Compound & Symmetry & Case & Functional & Surface energy γ [J m⁻²] \\
\hline
RhAsS & Pca2$_1$ & (010) surface plane, d$_{slab}$ = 17.3 Å & GGA-PBEsol & 1.61 \\